DFT results

Hg2AgBTe4 (I-4) was studied in PBEsol, where its average volume per atom equals 28.7 A^3/atom.
AgSc2Cd (P4/mmm) was studied in r2SCAN, where its average volume per atom equals 20.9 A^3/atom.
Within r2SCAN, MoW2Ta2 (I4mm) (uniaxial strain ∥ [100]: +3%) (remark: without LO-TO splitting) is found to have a highest-frequency Γ mode without LO–TO splitting of 246 cm^-1.
Within evGW0@PBEsol, NaLi3TiS4 (P-43m) is found to have a calculated direct gap Eg,dir of 5.803 eV.
Within LDA, Cd2BeSe3 (P3m1) is found to have an electron band mass of 0.10 m0.
ordered GeS0.5Se1.5 (P-3m1) was studied in r2SCAN (remark: doubtful: it includes the strain energy of another functional's geometry), where its formation energy per atom equals -0.18 eV per atom.
Within LDA, In3BSbAs3 (Amm2) is found to have a modulus of rigidity (Hill average) of 32.08 GPa, a Hill-averaged Young's modulus of 82.68 GPa, an isotropic Poisson ratio (VRH) of 0.289, an estimated Vickers hardness (empirical correlation) of 4.844 GPa, a polycrystalline longitudinal elastic wave velocity vl of 4.277 km/s and a polycrystalline transverse sound velocity of 2.332 km/s.
Within PBEsol, Sn2Cu (Fm-3m) is found to have a formation energy per atom of -0.01 eV per atom.